Simulation summary

With PBEsol+DMFT at 600 K, we obtain for hexagonal perovskite NiRbCl3 a relative spectral weight of the magnetic ions at the poorer edge of that gap of 48 %.
Calculations on IrBa2H5 (I4mm, no. 107) with r2SCAN yield a formation energy per atom of -0.67 eV per atom.
With r2SCAN+rVV10, we obtain for MoRb2Br6 (I4/mmm, no. 139) a formation energy per atom of -1.33 eV per atom.
With HSE06, we obtain for Rb2CuTaSe4 (Fddd) a calculated E_gap of 2.92 eV.